Crystal, Symmetry, Case, Theory, Remark, Result
BiS2, "C2/m, no. 12", [100] axis strained uniaxially by -0.8%, SCAN, -, mean electron effective mass 0.37 m_e
IrPtSi2, "Pmn2_1, no. 31", [010]–[100] shear strain: +4.5%, DFT (PBEsol), -, mean distance to the nearest neighbour 2.395 Å; shortest distance from Pt to its first shell of neighbours 2.400 Å; longest distance from Pt to its first shell of neighbours 2.984 Å
MoVN2, "P4/mmm, no. 123", -, DFT (PBEsol), -, density 7.878 g/cm³; mean distance to the nearest neighbour 2.090 Å; lattice constant a 2.970 Å; lattice constant c 4.180 Å; mean distance from the Mo site to its 6 nearest neighbours 2.097 Å
Hf2MoRu3Si3, Amm2, -, DFT (PBEsol), "doubtful: the average over energy may be far from the value at the Fermi level itself, and can even change the other way", density of states within about 0.2 eV of the Fermi level 0.579 states/eV per atom